intermediate of the gas-phase protolysis PtCl2(CO)2 + CH3CH(CH3)OH → Pt(CH3CH(CH3)O)Cl(CO)2 + HCl, singlet PES, new Pt–O bond alongside the initial H–O bond, without any other reacting bonds by PBE0-D3(BJ)//ωB97X-D3(BJ) (remark: not checked against measurements) => enthalpy change from the free reactants at 298 K 57.6 kJ mol⁻¹
reactant complex of the gas-phase oxidative addition CuCp + NH3 → CuH(NH2)Cp, 2S+1 = 1 by ωB97M-V//ωB97X-D3(BJ) (remark: not checked against measurements) => enthalpy change from the free reactants at 298 K -129.8 kJ mol⁻¹